Relaxed structures from a DFT study of the aqueous cleavage of the Al-N bond of Al(OH)F(H2O)-NHAl(OH)2(H2O) (a cluster model of AlN) by HF; 3 further explicit waters

They can include metastable forms and fragments. Learned potentials proposed many of the starting structures.

The reactants' complex (2 Al, 2 F, 15 H, 1 N and 8 O atoms, singlet), relaxed in B3LYP-D4 in a continuum of water:
28
pbc="F F F"
O 0.091 -0.737 -4.452
Al -0.078 -0.372 -2.754
O -0.354 1.337 -2.373
O -1.203 -1.509 -1.997
N 1.447 -0.676 -1.656
Al 1.275 -0.35 0.287
O -0.14 -1.544 0.356
O 0.706 1.383 -0.019
F 2.948 -0.674 0.568
F -0.931 0.644 3.332
O -0.73 2.669 1.731
O -1.908 -1.513 2.272
O 1.106 -0.142 2.182
H 0.558 -0.103 -5.011
H -1.19 1.775 -2.58
H -0.669 -1.625 -0.51
H -2.158 -1.442 -2.131
H 1.774 -1.641 -1.773
H -0.796 -1.574 1.128
H 0.192 1.906 0.682
H 0.248 1.522 -0.917
H -1.827 -2.24 2.908
H -0.267 3.392 2.181
H -0.868 1.963 2.423
H -1.627 -0.692 2.765
H 2.234 -0.106 -1.986
H 0.273 0.199 2.683
H 1.895 0.15 2.662

The products' complex (2 Al, 2 F, 15 H, 1 N and 8 O atoms, singlet), relaxed in B3LYP-D4 in a continuum of water:
28
pbc="F F F"
O -0.141 -3.829 0.259
Al -0.201 -2.099 0.098
O -1.615 -1.427 -0.712
O 1.322 -1.522 -0.588
N -0.315 -1.245 1.833
Al -1.278 2.207 0.239
O 0.686 2.559 0.097
O -0.895 1.595 1.867
F -3.01 1.849 0.322
F -1.486 3.868 -0.207
O 1.161 0.448 -2.436
O 2.323 0.604 0.779
O -1.109 1.051 -1.217
H -0.946 -4.305 0.505
H -1.974 -1.9 -1.476
H 1.323 1.818 0.337
H 2.012 -2.18 -0.757
H 0.531 -1.397 2.391
H 1.003 2.935 -0.739
H -1.69 1.432 2.394
H -0.459 -0.211 1.785
H 2.027 -0.204 0.285
H 1.279 -0.344 -1.848
H 0.979 0.09 -3.318
H 3.227 0.775 0.475
H -1.095 -1.615 2.387
H -0.238 0.947 -1.702
H -1.422 0.097 -1.054

An intermediate (2 Al, 2 F, 15 H, 1 N and 8 O atoms, singlet), relaxed in B3LYP-D4 in a continuum of water:
28
pbc="F F F"
O 0.105 -1.786 3.034
Al 0.155 -1.104 1.428
O 1.766 -0.648 0.83
O -0.676 -2.233 0.324
N -0.746 0.534 1.145
Al -1.078 1.215 -0.728
O 0.171 2.721 -0.467
O 0.555 0.271 -1.377
F -2.428 2.207 -0.154
F -1.39 1.585 -2.431
O 2.322 2.018 0.889
O 0.242 -2.26 -2.258
O -2.164 -0.438 -0.941
H 0.59 -1.341 3.741
H 2.483 -1.295 0.794
H 1.026 2.516 0.025
H -1.034 -3.055 0.685
H -0.269 1.278 1.662
H -0.232 3.481 -0.018
H 0.383 -0.565 -1.885
H 1.192 -0.017 -0.672
H -0.095 -2.417 -1.341
H 2.236 1.031 0.919
H 3.164 2.192 0.44
H -0.503 -2.471 -2.84
H -1.676 0.497 1.571
H -2.353 -0.674 -1.863
H -1.747 -1.243 -0.514

An intermediate (2 Al, 2 F, 15 H, 1 N and 8 O atoms, singlet), relaxed in B3LYP-D4 in a continuum of water:
28
pbc="F F F"
O -0.908 -2.909 -0.326
Al -0.372 -1.726 0.881
O -0.791 -2.099 2.533
O 1.35 -1.4 0.567
N -1.125 -0.056 0.4
Al -1.006 0.679 -1.469
O -0.577 2.487 -0.803
O 0.949 0.334 -1.354
F -2.719 1.125 -1.478
F -0.689 1.163 -3.145
O 2.229 0.649 2.111
O 1.322 2.915 0.947
O -1.374 -1.137 -2.168
H -1.667 -3.47 -0.112
H -0.541 -2.958 2.899
H -1.349 2.972 -0.473
H 1.978 -2.132 0.495
H -0.744 0.661 1.026
H 0.166 2.631 -0.135
H 1.39 0.175 -2.202
H 1.266 -0.36 -0.702
H 1.66 2.082 1.373
H 1.835 0.523 2.987
H 1.932 -0.134 1.579
H 2.097 3.321 0.53
H -2.126 -0.062 0.616
H -0.958 -1.342 -3.02
H -1.228 -1.929 -1.556

The products' complex (2 Al, 2 F, 15 H, 1 N and 8 O atoms, singlet), relaxed in B3LYP-D4 in a continuum of water:
28
pbc="F F F"
O -0.522 1.636 -0.65
Al -1.894 0.467 -0.605
O -1.417 -1.271 -0.6
O -3.565 1.035 -0.409
N -2.041 0.473 -2.679
Al 1.896 -0.697 1.517
O -1.746 0.391 1.34
O 1.117 -1.453 -0.131
F 2.429 -2.309 2.022
F 2.791 0.181 2.779
O 3.595 -0.667 0.345
O 1.556 1.053 0.708
O 0.255 -0.724 2.34
H -0.247 1.985 -1.508
H -1.561 -1.774 -1.412
H -1.871 1.23 1.807
H -4.066 1.254 -1.204
H -2.266 1.398 -3.059
H -0.904 -0.076 1.765
H 4.316 -1.215 0.695
H -2.771 -0.159 -3.023
H 0.713 1.277 0.162
H 1.569 -1.246 -0.963
H 3.981 0.208 0.177
H 1.708 1.787 1.321
H -1.172 0.18 -3.136
H 0.004 -1.582 2.708
H 0.114 -1.383 -0.306

The reactants' complex (2 Al, 2 F, 15 H, 1 N and 8 O atoms, singlet), relaxed in B3LYP-D4 in a continuum of water:
28
pbc="F F F"
O -0.675 -0.095 -4.259
Al -0.594 0.524 -2.629
O -0.244 2.252 -2.44
O -2.108 0.159 -1.782
N 0.81 -0.197 -1.558
Al 0.909 0.217 0.377
O -0.963 -0.181 0.529
O 0.574 2.116 0
F 2.648 0.463 0.425
F -1.444 -0.148 3.034
O -0.451 -2.541 2.735
O 1.204 -1.667 0.88
O 0.771 0.724 2.272
H 0.08 0.048 -4.846
H -0.9 2.906 -2.718
H -1.581 -0.063 -0.254
H -2.641 -0.587 -2.089
H 0.794 -1.219 -1.64
H -1.409 -0.153 1.418
H 0.02 2.594 0.637
H 0.22 2.327 -0.929
H 0.612 -2.053 1.601
H -0.882 -1.671 2.964
H -0.018 -2.841 3.548
H 2.12 -1.87 1.129
H 1.711 0.071 -1.969
H 1.52 0.472 2.834
H -0.083 0.414 2.732
